{"compound": "gas-phase reaction WCl5 + HF → WFCl4 + HCl", "method": "ωB97M-V//PBE0-D3(BJ)", "remark": "not checked against measurements; spin-orbit coupling is treated only roughly; the barrier from the reactants' complex may be much higher", "Δ‡H (one step, 298 K, from separated reactants) [kJ mol⁻¹]": 9.9, "ΔG^‡ at 298 K, 1 bar for one step, referenced to isolated reactants [kJ mol⁻¹]": 52, "ΔG^‡ at 500 K, 1 bar for one step, referenced to isolated reactants [kJ mol⁻¹]": 80, "ΔG^‡ at 700 K, 1 bar for one step, referenced to isolated reactants [kJ mol⁻¹]": 108}
{"compound": "gas-phase reaction Zr(iBu)Cl3 → ZrHCl3 + Me2C=CH2", "method": "CCSD(T)//PBE0-D3(BJ)", "remark": "not checked against measurements; the saddle lies below the separated products", "single-step barrier height in enthalpy at 298 K [kJ mol⁻¹]": 99.5}
{"compound": "gas-phase reaction Hf(CH3O)(MeCp)2(CH3) + C6H5OH → Hf(OC6H5)(CH3O)(MeCp)(CH3) + MeCpH", "system": "second reactant: a molecular model of a phenolic hydroxyl; surface modeled: an oxidised carbon mask, or a resist; MeCpH: 1-methylcyclopentadiene", "method": "PBE0-D3(BJ)//ωB97X-D3(BJ)", "remark": "not checked against measurements; part of the path wasn't followed, so the barrier may be higher", "activation enthalpy at 298 K relative to the separated reactants on the singlet surface [kJ mol⁻¹]": 44.6}
{"compound": "gas-phase reaction Rh(acac)(C2H4)2 + H2 → RhH(C2H4)2 + Hacac", "system": "acac: acetylacetonato", "method": "CCSD(T)//PBE0-D3(BJ)", "remark": "not checked against measurements; the saddle lies below the separated products; oxidative addition wasn't searched", "Δ‡H (one step, 298 K, from separated reactants) [kJ mol⁻¹]": 126.3}
{"compound": "the gas-phase reaction Al(CH3CH(CH3)O)(CH3)2 + Si(NH2)4 → Al(NHSi(NH2)3)(CH3CH(CH3)O)(CH3) + CH4", "system": "second reactant: a molecular model of an amino group; surface modeled: silicon nitride", "method": "r²SCAN-D4//ωB97X-D3(BJ)", "remark": "not checked against measurements", "activation enthalpy at 298 K relative to the separated reactants on the singlet surface [kJ mol⁻¹]": -10.2}
{"compound": "gas-phase reaction MoOCl4 + SiF(OSiH3)3 → MoOCl3F + SiCl(OSiH3)3", "system": "second reactant: a molecular model of a fluoride; surface modeled: silica", "method": "PBE0-D3(BJ)//ωB97X-D3(BJ)", "remark": "not checked against measurements", "activation enthalpy at 298 K relative to the separated reactants on the singlet surface [kJ mol⁻¹]": 83.4}
{"compound": "exchange reaction TaBr5(g) + SiH2Cl2(g) → TaHBr4(g) + SiHBrCl2(g)", "method": "PW6B95-D3(BJ)//ωB97X-D3(BJ)", "remark": "not checked against measurements", "activation enthalpy at 298 K relative to the separated reactants on the singlet surface [kJ mol⁻¹]": 53.7}
{"compound": "the gas-phase reaction BMe2(nBu) → BHMe2 + C4H8", "system": "C4H8: 1-butene", "method": "CCSD(T)//PBE0-D3(BJ)", "remark": "the same calculation in ωB97M-V missed its lab check", "single-step barrier height in enthalpy at 298 K [kJ mol⁻¹]": 130.2}
{"compound": "the gas-phase reaction MoOF4 + SiH(NH2)3 → MoH(O)F3 + SiF(NH2)3", "system": "second reactant: a molecular model of a hydride on nitride; surface modeled: silicon nitride", "method": "r²SCAN-D4//ωB97X-D3(BJ)", "remark": "not checked against measurements; another of the model's groups binds in the highest saddle, which may lie too low", "activation enthalpy at 298 K relative to the separated reactants on the singlet surface [kJ mol⁻¹]": 10.0}
{"compound": "gas-phase reaction Te(OiPr)2 → Te(OH)(OiPr) + propene", "method": "PBE0-D3(BJ)", "remark": "not checked against measurements", "single-step barrier height in enthalpy at 298 K [kJ mol⁻¹]": 223.2, "one-step activation entropy at 298 K and 1 bar [J/(mol K)]": 12}
{"compound": "gas-phase reaction MgCp2 + H2O → MgCp(OH) + CpH", "method": "r²SCAN-D4//PBE0-D3(BJ)", "remark": "not checked against measurements; the saddle lies below the separated products; the barrier from the reactants' complex may be much higher", "Δ‡H (one step, 298 K, from separated reactants) [kJ mol⁻¹]": 9.0}
{"compound": "gas-phase reaction Zn(NEt2)2 → ZnH(NEt2) + EtN=CHMe", "method": "r²SCAN-D4//PBE0-D3(BJ)", "remark": "not checked against measurements", "single-step barrier height in enthalpy at 298 K [kJ mol⁻¹]": 165.5}
{"compound": "gas-phase reaction BHCl2 → BCl + HCl", "method": "r²SCAN+rVV10//PBE0-D3(BJ)", "remark": "the same calculation in ωB97M-V missed its lab check on main-group barriers; the saddle lies below the separated products", "activation enthalpy of an individual reaction step at 298 K [kJ mol⁻¹]": 340.5}
{"compound": "the gas-phase protolysis Cu(acac)2 + HI → Cu(acac)I + Hacac", "system": "Hacac: acetylacetone (enol), acac: acetylacetonate", "method": "PW6B95-D3(BJ)//ωB97X-D3(BJ)", "remark": "the same calculation in ωB97M-V missed its lab check on activation energies", "ΔH‡(298 K) relative to separated reactants on the doublet surface [kJ mol⁻¹]": -2.6}
{"compound": "gas-phase reaction SiI4 + H2S → SiI3(SH) + HI", "method": "CCSD(T)//PBE0-D3(BJ)", "remark": "not checked against measurements; the barrier from the reactants' complex may be much higher", "Δ‡H (one step, 298 K, from separated reactants) [kJ mol⁻¹]": 140.3}
{"compound": "gas-phase reaction Pt(MeCp)(CH3)3 → Pt(MeCp)(CH3) + C2H6", "method": "PBE0-D3(BJ)", "remark": "the same calculation in ωB97M-V missed its lab check on main-group barriers", "activation enthalpy of an individual reaction step at 298 K [kJ mol⁻¹]": 189.2, "ΔS‡(298 K, 1 bar), single step [J/(mol K)]": -7}
{"compound": "gas-phase reaction Hf(CH3)2Cp2 + HOSiH2OSiH2OH → Hf(OSiH2OSiH2OH)(CH3)Cp2 + CH4", "system": "path: proton relay through the neighboring OH; second reactant: a molecular model of a pair of neighbouring silanols; surface modeled: silica", "method": "ωB97M-V//ωB97X-D3(BJ)", "remark": "not checked against measurements; the direct proton transfer may be lower", "activation enthalpy at 298 K relative to the separated reactants on the singlet surface [kJ mol⁻¹]": 5.6}
{"compound": "gas-phase reaction Ti(vinyl)(OMe)3 → TiH(OMe)3 + C2H2", "method": "r²SCAN-D4//PBE0-D3(BJ)", "remark": "not checked against measurements", "single-step barrier height in enthalpy at 298 K [kJ mol⁻¹]": 203.6}
{"compound": "gas-phase reaction Zr(CH3)2Cp2 → Zr(CH2)Cp2 + CH4", "method": "ωB97M(2)//PBE0-D3(BJ)", "remark": "the same calculation in ωB97M-V missed its lab check on main-group barriers", "activation enthalpy of an individual reaction step at 298 K [kJ mol⁻¹]": 159.6}
{"compound": "exchange reaction SiHCl3(g) + SiH2I2(g) → SiHCl2I(g) + SiH2ClI(g)", "method": "r²SCAN-D4//ωB97X-D3(BJ)", "remark": "not checked against measurements", "activation enthalpy at 298 K relative to the separated reactants on the singlet surface [kJ mol⁻¹]": 159.2}
{"compound": "gas-phase addition reaction of WO2Cl2 with H2 giving W(OH)2Cl2", "method": "CCSD(T)//ωB97X-D3(BJ)", "remark": "not checked against measurements; strong spin-orbit coupling is left out; its basis overbinds saddles with such heavy atoms, so the barrier is probably too low", "activation enthalpy at 298 K relative to the separated reactants on the singlet surface [kJ mol⁻¹]": 248.0}
{"compound": "the gas-phase reaction P(OEt)3 → P(OH)(OEt)2 + C2H4", "method": "r²SCAN-D4//PBE0-D3(BJ)", "remark": "not checked against measurements", "single-step barrier height in enthalpy at 298 K [kJ mol⁻¹]": 225.3}
{"compound": "gas-phase reaction Se(SiMe3)2 + H2O → Se(SiMe3)(OH) + SiHMe3", "method": "r²SCAN-D4//PBE0-D3(BJ)", "remark": "not checked against measurements; the barrier from the reactants' complex may be much higher", "Δ‡H (one step, 298 K, from separated reactants) [kJ mol⁻¹]": 364.2}
{"compound": "the gas-phase addition WOF4 + SiH4 → WH(SiH3O)F4", "method": "ωB97M-V//ωB97X-D3(BJ)", "remark": "not checked against measurements", "activation enthalpy at 298 K relative to the separated reactants on the singlet surface [kJ mol⁻¹]": 106.3}